Task: estimate the r2SCAN+rVV10 result for the reaction H2O → OH* + H* (dissociative adsorption) on 1L h-BN (1.35 nm² surface cell).
Answer: zero-point vibrational energy (ZPVE) correction to the barrier from the adsorbed state -0.04 eV, zero-point energy of the transition state relative to that of the isolated reactants -0.01 eV, ΔE_ZPE for reactant adsorption before reaction 0.03 eV and zero-point correction to the reaction energy from the separated reactants to the product 0.10 eV

Task: estimate the transition-state theory on r2SCAN+rVV10 with PBEsol's prefactor result for a single Sb adatom at an A step (with a square microfacet) of Pd(111) (remark: this method missed its lab check on barriers; the slab's magnetism may be an artefact).
Answer: terrace diffusion hop rate per path at 25 °C 3.8e+10 s⁻¹ and terrace diffusion hop rate per path at 100 °C 8.5e+10 s⁻¹

Task: estimate the LC-ωPBE-D3(BJ)/SMD//B3LYP-D4 result for the Ge–O bond-breaking reaction Ge(OH)F2-OSiH3 + F⁻ in water (SiGe oxide cluster model) (3 additional H2O treated explicitly, etchant at 1 mol dm⁻³, associative route as a second alternative to the lowest found) (remark: this method missed its lab check).
Answer: activation free energy at 25 °C (largest rise from the reactants or any earlier minimum) 34.9 kJ mol⁻¹

Q: What does rev-vdW-DF2//r2SCAN+rVV10 give for the etch step *AsH2 + *AsH → *As + AsH3(g) (AsH3 forming from AsH2 and a neighbouring AsH; once the site has reacted with 3 HBr) on clean InAs(110) slab (surface unit cell of 1.57 nm²) (remark: not checked against measurements; a better way to the gas may need less; includes a rearrangement after desorption)?
A: The ΔE_des of the gaseous product is -0.23 eV.